{"compound": "amorphous indium gallium zinc oxide with an atomic ratio of In:Ga:Zn = 1:1:2", "system": "O atom (bonded to 1 In, 1 Ga and 2 Zn; 2.96 Å from the defect) at an O vacancy holding one H (charge +1; as H on metal; the missing O was bonded to 1 Ga and 2 Zn; nearest metals Zn at 1.7 Å, Zn at 1.8 Å, Ga at 2.6 Å, Zn at 3.1 Å and Ga at 3.2 Å)", "method": "r2SCAN", "remark": "such values missed their lab check; a learned potential made the glass", "quadrupole coupling C_Q of ¹⁷O [MHz]": 3.13, "field-gradient asymmetry η": 0.73}
{"compound": "Ge", "system": "substitutional Se dopant, q = +1, 1 unpaired spin, defect density 1e20 cm⁻³, without phonon-carrier scattering", "method": "PBEsol (partly with r²SCAN force constants) + T-matrix and Boltzmann transport", "remark": "the same calculation in r2SCAN missed its lab check on dopants that give free carriers; leaves out scattering by the defect's spin or reorientation; from a small supercell, whose images affect the defect strongly; the host's gap nearly or wholly closes in this functional; sensitive to a small gap between the defect's levels", "lattice thermal conductivity at 300 K (with only the defect's mass change) [W/(m K)]": 49.8, "lattice thermal conductivity at 300 K (with only the defect's force-constant change) [W/(m K)]": 35.2}
{"compound": "third transition state in the aqueous cleavage of the Sn-O bond of Sn(OH)3-OSn(OH)3 (a cluster model of SnO2) by HF2⁻ with NH4⁺", "system": "3 further explicit waters, etchant at 1 mol/L, its parts already together, a path on which the metal first binds the new group; at this point: Sn-O breaks", "method": "B3LYP-D4/C-PCM", "Sn-O distance (bond to the leaving group) [Å]": 3.243, "magnitude of the imaginary frequency [cm-1]": 78}
{"compound": "an extra Mo atom in fluorosilicate glass (SiOF) with 7% F", "system": "mean over cells' lowest sites", "method": "DD-PBE0 on r²SCAN geometries", "remark": "not checked against measurements; the glass is a bond-switching model", "transition level above valence band (+3/+2) [eV]": 2.41, "transition level above valence band (+2/+1) [eV]": 5.07, "transition level above valence band (+1/0) [eV]": 6.96}
{"compound": "Al2O3", "system": "O primary knock-on atom (PKA), corundum, CN = 4 (Al), 190 atoms, 0 K, one run with E_PKA = 39.1 eV, direction [-0.23 1 -0.77 0.51], 55° off a PKA-to-ligand vector, impact parameter b = 0.7 Å to O 2.6 Å ahead", "method": "RPBE on r²SCAN geometries", "remark": "not checked against measurements", "potential energy over the perfect crystal's (at the trajectory's highest frame) [eV]": 28.37}
{"compound": "amorphous SiO2 with 4.1 OH per nm²", "system": "gain peak (mostly the O-H stretch of weakly hydrogen-bonded OH bonded to Si) in the infrared difference spectrum (after less before, reacting groups only, field normal to the surface, 20 cm-1 line width) of the step O-H* + SiH2I2 → O-SiH2I* + HI, 1.5 nm² cell", "method": "r²SCAN+rVV10", "remark": "such values missed their lab check in r2SCAN+rVV10; one small patch, and a learned potential made the glass; the product may have lower forms", "harmonic wavenumber [cm-1]": 3634}
{"compound": "GaSb", "system": "Zn substitutional on Ga", "method": "DD-RSH-CAM", "distance from the Zn atom to its nearest neighbour, Sb (charge -1) [Å]": 2.62, "displacement of the Zn atom from the lattice site (charge -1) [Å]": 0.03}
{"compound": "bare Co(0001) surface", "system": "surface Co atom (bonded to 9 Co, and to Si of the adsorbate; level with the adsorbate-free surface's top heavy atom; one of 3 alike) beside reacted SiMe3Cl (split into C2H6Si (on Co), CH3 (on Co) and Cl (on Co)), adsorbate coverage of 1.19 per nm²", "method": "RPBE ΔSCF on r²SCAN+rVV10 geometries", "remark": "its lab check passed, but had no case like this; its calibration, in a metal, may not carry over; other products may be lower; about the mean of a spin-split line", "core-level Co 2p3/2 binding energy (from the Fermi level, calibrated to one measured line) [eV]": 778.24}
{"compound": "gaseous MgCp2(AsH3)", "method": "PBE0-D3(BJ)", "Mg-C distance (centre to ligand) [Å]": 2.320, "Mg-As distance (centre to ligand) [Å]": 5.605, "intrinsic atomic orbital charge on the central Mg [e]": 1.79, "Bader charge on the central Mg [e]": 1.71}
{"compound": "Cu_6 on fully CH3-terminated Si(111) (one CH3 on each top Si atom)", "system": "putative global minimum, unreacted with the surface", "method": "r²SCAN+rVV10", "remark": "this method missed its lab check; an atom lies within the surface; may include a change of the surface itself; includes the cost of raising sunken adatoms to the surface; the program warned about an electronic state", "energy to detach one atom as an isolated adatom [eV]": 0.92}
{"compound": "a-InGaZnO4", "system": "Zn atom (neighbours O at 2.01, 2.03, 2.06 and 2.09 Å; H at 1.90 Å; nearest metal Zn at 2.86 Å; 1.9 Å from the defect) at an O vacancy holding one H (charge +1; as H on metal; the missing O was bonded to 1 In, 2 Ga and 1 Zn; nearest metals Zn at 2.0 Å, Ga at 2.2 Å, In at 2.3 Å, Zn at 3.3 Å and Ga at 3.4 Å)", "method": "r2SCAN", "remark": "not checked against measurements; a learned potential made the glass; includes a lasting rearrangement of the glass; without the cell's charged background, about 0.2 eV higher per unit of positive charge; with the core hole its sign may differ", "initial-state Zn 1s binding-energy shift (relative to its element's mean in the defect-free film) [eV]": 0.00, "initial-state Zn 1s binding-energy shift (relative to the same atom without the defect) [eV]": 0.56}
{"compound": "amorphous In-Ga-O with In:Ga = 3:1", "system": "O atom (bonded to 3 In and 1 Ga at 1.85 to 2.35 Å), pristine structure from quench run 1", "method": "HSE06 on r²SCAN geometries", "remark": "such values missed their lab check; a learned potential made the glass", "quadrupole coupling C_Q of ¹⁷O [MHz]": -3.30}
{"compound": "amorphous indium gallium zinc oxide with an atomic ratio of In:Ga:Zn = 4:2:3", "system": "O atom (of a hydroxyl; neighbours Zn at 1.97 Å (which has 4 O), In at 2.15 Å (5 O), Zn at 2.24 Å (4 O); H at 1.005 Å; 1.0 Å from the defect) at interstitial H (charge +1; as a hydroxyl; nearest metals Zn at 2.4 Å, In at 2.5 Å, Zn at 2.6 Å, In at 2.7 Å and Ga at 3.0 Å)", "method": "r2SCAN", "remark": "not checked against measurements; a learned potential made the glass; without the cell's charged background, about 0.2 eV higher per unit of positive charge; with the core hole its sign may differ", "initial-state O 1s binding-energy shift (relative to its element's mean in the defect-free film) [eV]": 1.13, "initial-state O 1s binding-energy shift (relative to the same atom without the defect) [eV]": 1.63}
{"compound": "NTi", "space_group": "#225", "system": "tensile loading in the [111] direction, uniaxial stress state", "method": "r2SCAN", "remark": "past the first instability in r2SCAN", "stiffness of the softest long-wavelength acoustic wave (at 17.5% tensile strain) [GPa]": 29.6, "stiffness of the softest long-wavelength acoustic wave (at 20% tensile strain) [GPa]": 0.5, "stiffness of the softest long-wavelength acoustic wave (at 22.5% tensile strain) [GPa]": -29.2, "stiffness of the softest long-wavelength acoustic wave (at 25% tensile strain) [GPa]": -57.1, "stiffness of the softest long-wavelength acoustic wave (at 37.5% tensile strain) [GPa]": -147.5}
{"compound": "zinc-blende GeSi", "system": "Pt substitutional on Si, chemically ordered alloy, total spin moment of 1 μ_B in the -1 charge state and 0 μ_B in the -2 charge state", "method": "HSE06", "remark": "the same atoms are lower as another defect; the spin is unsure; such values missed their lab check", "relaxation energy (charge -1, from the geometry of charge -2) [eV]": 0.17, "Huang Rhys factor (charge -1, from the geometry of charge -2)": 15, "effective phonon energy (charge -1, along the -1/-2 configuration coordinate) [meV]": 11, "relaxation energy (charge -2, from the geometry of charge -1) [eV]": 0.12, "Huang Rhys factor (charge -2, from the geometry of charge -1)": 13, "effective phonon energy (charge -2, along the -1/-2 configuration coordinate) [meV]": 9}
{"compound": "sinoite (N2OSi2)", "system": "interstitial Cr, under the most favourable growth conditions for the dopant, Δμ_Cr = 0 eV relative to the elemental phase", "method": "r²SCAN with HSE06 band edges", "remark": "a lower state may be missing; not checked against measurements", "formation energy with Fermi level at valence band top (charge +1) [eV]": -0.68, "formation energy with Fermi level at valence band top (charge 0) [eV]": 4.67, "formation energy with Fermi level at valence band top (charge -1) [eV]": 9.58, "formation energy with Fermi level at valence band top (charge -2) [eV]": 15.34, "formation energy with Fermi level in mid gap [eV]": 2.63}